* ordered In0.875Al0.125As [F-43m], element: In: PBEsol, harmonic lowest Γ-point optical phonon frequency (PBEsol, negative if imaginary) 41 cm⁻¹, ω_max(Γ) (PBEsol, no NAC) 313 cm⁻¹, min ω_ph(q) over cell-doubling q (PBEsol, < 0 if imaginary) 35 cm⁻¹, GGA-PBEsol frequency of the leading phonon instability (negative, 0 if absent) 0 cm⁻¹, highest phonon frequency calculated with PBEsol 322 cm⁻¹, mean vibrational frequency calculated with the PBEsol functional 152 cm⁻¹